crystal & symmetry & case & method & result \\
\hline
Hf$_5$C$_4$N & #12 & neutral N-on-C antisite defect (site 2 of 2), 30-site supercell & HSE06 & density of states within about 0.4 eV of the Fermi level 0.142 states/eV per atom \\
ZrIr2Cu & P4/mmm & neutral C interstitial, 32-atom cell & HSE06 & density of states within about 0.4 eV of the Fermi level 0.294 states/eV per atom \\
V4AuCuC2 & P-6m2 & Ni substituting for Cu, 1 in 4 & r²SCAN+rVV10 & density of states within about 0.4 eV of the Fermi level 0.637 states/eV per atom \\
Th$_7$Te$_{12}$ & #174 & - & HISS & density of states within about 0.4 eV of the Fermi level 0.223 states/eV per atom \\
ordered MnBr$_{0.25}$Cl$_{0.25}$I$_{2.5}$ & #44 & - & vdW-DF2 & density of states within about 0.4 eV of the Fermi level 0.654 states/eV per atom; spin polarisation near the Fermi level 70.79 %; largest spin moment on one atom 3.724 μB \\
Sn$_2$In$_3$AlMn$_6$Zr & #187 & - & PBEsol & density of states within about 0.4 eV of the Fermi level 0.937 states/eV per atom; spin polarisation near the Fermi level 0.40 %; largest spin moment on one atom 2.212 μB; energy of mixing from ZrMn6AlSn5 and ZrMn6AlIn5 in the P-6m2 structure 27.26 meV/atom \\
Zn$_4$Pd$_2$Ba$_3$ & #12 & Ni incorporated on the Zn sublattice (next to 1 Pd and 2 Zn), substitution level 1/12 & HSE06 & density of states within about 0.4 eV of the Fermi level 0.502 states/eV per atom \\
Si$_8$C$_7$Ge & #38 & - & PBEsol & density of states within about 0.4 eV of the Fermi level 0.043 states/eV per atom \\
full-Heusler SnCo$_2$Mn & - & Li incorporated on the Co sublattice, 25% Li doping & AM05 & density of states within about 0.4 eV of the Fermi level 0.542 states/eV per atom; spin polarisation near the Fermi level 11.47 %; net spin moment of the cell 8.809 μB; largest spin moment on one atom 3.177 μB \\
Ta3MoAs4P4 & Cm & Nb substituting for Ta (next to 5 As, 3 P and 3 Ta), 1 in 9 & PBEsol & density of states within about 0.4 eV of the Fermi level 0.323 states/eV per atom \\
ZrRh6Ge4 & P-6m2 & - & HSE06 & density of states within about 0.4 eV of the Fermi level 0.300 states/eV per atom; shear modulus (Hill average) 86.27 GPa; Young's modulus (Hill average) 228.9 GPa; elastic constant C11 328.4 GPa; elastic constant C12 148.1 GPa; elastic constant C13 181.5 GPa \\
Ni$_2$PtFe$_9$ & #123 & Cu incorporated on the Fe sublattice (next to 8 Fe), substitution level 1/18 & SOGGA & density of states within about 0.4 eV of the Fermi level 1.313 states/eV per atom; spin polarisation near the Fermi level -12.23 %; largest spin moment on one atom 2.540 μB \\
PtCaN & #131 & neutral N self-interstitial, 24-site supercell & OFR2 & density of states within about 0.4 eV of the Fermi level 0.331 states/eV per atom \\
TiLaGe$_3$ & #194 & neutral vacancy on the Ge sublattice, 30-site supercell & HSE06 & density of states within about 0.4 eV of the Fermi level 0.304 states/eV per atom \\
TiAl & Pmma & Hf substituting for Ti (next to 6 Al and 6 Ti), 1 in 16 & vdW-DF3-opt2 & density of states within about 0.4 eV of the Fermi level 0.993 states/eV per atom \\
Co3Rh5Zn4B4 & P1 & - & r2SCAN & density of states within about 0.4 eV of the Fermi level 0.510 states/eV per atom; energy of mixing from Rh2ZnB and Co2ZnB in the Cmcm structure 33.65 meV/atom \\
Fe$_5$Mn$_3$ & #25 & - & rev-vdW-DF2 & density of states within about 0.4 eV of the Fermi level 1.261 states/eV per atom; largest spin moment on one atom 0.002 μB \\
WC-type ZrSe & - & neutral Se-on-Zr antisite defect, 54-site supercell & HSE06 & density of states within about 0.4 eV of the Fermi level 0.188 states/eV per atom \\
Lu$_5$Si$_3$ & #193 & - & r2SCAN & density of states within about 0.4 eV of the Fermi level 0.469 states/eV per atom \\
MoW$_2$Ta & #71 & neutral W-on-Ta antisite defect, 36-site supercell & r²SCAN+SOC & density of states within about 0.4 eV of the Fermi level 0.392 states/eV per atom \\
VW2B2 & P4/mbm & Hf substituting for V, 1 in 6 & HSE06 & density of states within about 0.4 eV of the Fermi level 0.322 states/eV per atom \\
CrHf$_2$N$_3$ & #71 & neutral interstitial H atom, 30-site supercell & HSE06 & density of states within about 0.4 eV of the Fermi level 0.183 states/eV per atom; spin polarisation near the Fermi level -12.15 %; net spin moment of the cell 13.38 μB; largest spin moment on one atom 2.904 μB \\
Zr$_4$AsN$_3$ & #221 & - & PBEsol & density of states within about 0.4 eV of the Fermi level 0.395 states/eV per atom; shear modulus (Hill average) 117.8 GPa; Young's modulus (Hill average) 296.4 GPa; highest zone-centre vibration of the computed cell 441.8 cm⁻¹; Poisson's ratio (Hill average) 0.258; longitudinal speed of sound in a polycrystal 7.104 km/s \\
Mo$_2$VTi$_2$ & #166 & - & PBEsol & density of states within about 0.4 eV of the Fermi level 1.226 states/eV per atom \\